Calculated properties

With r2SCAN+rVV10, we obtain for the band of the symmetric Si-H stretch of SiH3 bonded to Ge (2 modes per cell) at the reacting site after the step Si2H6(g) → SiH3* + SiH3* (at two bonded surface atoms (bare Ge and bare Ge)) on otherwise hydrogen-terminated Si(110) surface (computational cell 1.3 nm² in area) (remark: the product may have lower forms) an intensity-weighted mean harmonic frequency of 2193 cm-1, an anharmonic wavenumber ν̃_anh (Morse approximation) of 2115 cm-1 and a harmonic wavenumber after deuteration (H → D) of 1563 cm-1.
With GGA-PBEsol, we obtain for the band of the C-C stretch of CH3 bonded to C (mixed with the wag of CH2 bonded to C and Si; one mode per cell) at the reacting site after the step O-H* + Si(nPr)Cl3 → O-Si(nPr)Cl2* + HCl on α-cristobalite SiO2(101) with 4.9 single silanols per nm² (1.6 nm² cell) (remark: such values missed their lab check in r2SCAN+rVV10; the product may have lower forms) a harmonic normal-mode frequency of 1033 cm-1.